Computed values

crystal & space group & system & experiment & functional & remark & net moment [μB/atom] \\
\hline
thortveitite-type manganese(II) pyrophosphate & - & +1% biaxial (100) strain at constant perpendicular cell length & - & HSE06 & - & 0.91 \\
double perovskite strontium nickel tungstate & I4/m & - & - & PBEsol & - & 0.20 \\
Fe$_{2}$RhCo & Cmmm & (100)-plane biaxial strain: +1% & - & PW91 & - & 2.09 \\
TeMoN$_{2}$Br$_{2}$ & P$\bar{6}$m2 & - & - & PBE & doubtful & 0.06 \\
TiTaO$_{4}$ & Pnc2 & - & - & PBE & - & 0.17 \\
Ba2HfRuO6 & P4/mmm & +1.6% biaxial strain in the (001) plane, other dimensions held & - & r2SCAN & not the ground state & 0.22 \\
Li$_{2}$MnCoAs$_{2}$ & P$\bar{4}$m2 & (001)-plane biaxial strain: -2.4% & - & revTPSS & - & 0.39 \\
MnCuCd$_{2}$ & P4/mmm & - & - & r2SCAN & - & 1.00 \\
VZrCN & P3m1 & - & - & PBEsol & - & 0.10 \\
ZrTi$_{3}$CrN$_{5}$ & I4mm & - & - & r2SCAN & - & 0.25 \\
Sr2BiFeO6 & Fm-3m & - & - & PBEsol & not the ground state & 0.29 \\
Cs$_{2}$Mn$_{2}$Sb$_{2}$O$_{7}$ & Imm2 & - & - & PBE+U & - & 0.61 \\
Ni & Fm-3m & - & saturation moment per atom = 0.6 μB (bulk) & PBE & - & 0.61 \\
Ag$_{5}$HgVO$_{6}$ & P$\bar{3}$1c & - & - & PBE+U & - & 0.00 \\
V2MoReSeS7 & - & sheet & - & HSEsol & - & 0.08 \\
Ir$_{3}$MnN & Pm$\bar{3}$m & - & - & MS2 & not the ground state & 0.95 \\
FeCo$_{3}$ & P4/mmm & - & - & PBEsol & - & 1.79 \\
Mo$_{3}$VS$_{8}$ & P$\bar{6}$m2 & (0001)-plane biaxial strain: -3% & - & PBE+D3(BJ) & - & 0.05 \\
Bi$_{2}$Mn$_{4}$O$_{11}$ & C2/m & - & - & PBE+U & - & 0.00 \\
cubic double perovskite WMnSr$_{2}$O$_{6}$ & - & - & - & PBEsol & - & 0.37 \\
LuVO$_{3}$ & Imma & - & - & PBE & - & 0.40 \\
CdCoGaO4 & Pnma & - & - & PBE+U & - & 0.00 \\
MnIrGa2 & P4/mmm & -0.5% uniaxial strain along [100] & - & PBEsol & - & 0.57 \\
Fe4InAlB4 & Cmmm & - & - & PBEsol & not the ground state & 0.44 \\